DFT results

NaLiMnCl4 in Imma, orthorhombic was studied in r2SCAN+U shifted to the HSE06 gap, where its index of refraction for a-polarized light (589 nm) equals 1.68, its n (E ∥ b, λ = 589 nm) equals 1.70 and its index of refraction along c at a wavelength of 589 nm equals 1.70.
CsKWS4 in P21/m, monoclinic was studied in r2SCAN+rVV10, where its theoretical band gap equals 2.31 eV.